Calculated properties

Formula; Space group; Theory; Result
Ba(NO3)Cl; Pnma; r2SCAN; "first-neighbor distance r(N–O) 1.24 Å; first-neighbor distance r(Ba–O) 2.94 Å; first-neighbor distance r(Cl–O) 3.10 Å"
Sr6Zn2Bi; Immm; r2SCAN; "closest Zn–Zn contact distance 2.45 Å; first-neighbor distance r(Sr–Zn) 3.27 Å; first-neighbor distance r(Sr–Bi) 3.53 Å"